With r2SCAN+rVV10, we obtain for an F atom (bonded to Hf of the surface; accepting an H bond from N; one of 2 alike) of reacted ClF3 (split into ClF (with no bond to the surface) and 2 × F (on Hf)) on aminated m-HfO₂(001) surface with bridging NH₂ and bridging OH coverages of 3.8 and 3.8 nm⁻², respectively (θ = 0.95 nm⁻²) (remark: the surface is metastable, as it has a lower form; other products may be lower) a length of the F-Hf bond to the substrate of 2.01 angstrom, an accepted H-bond length (H···acceptor, N donor) of 1.85 angstrom and a height h above the top non-H atom of the adsorbate-free slab of 0.6 angstrom.